Simulation summary

r2SCAN+U predicts that CdCsF6Mo [#74] has an atomic volume of 19 Å^3/atom. DFT-r2SCAN predicts that AlB4Na3O9 [#11] has a ⟨V_Bader⟩(Na) of 8.6 Å³, a ⟨V_Bader⟩(Al) of 3.6 Å³, a ⟨V_Bader⟩(B) of 1.4 Å³ and a ⟨V_Bader⟩(O) of 16.0 Å³.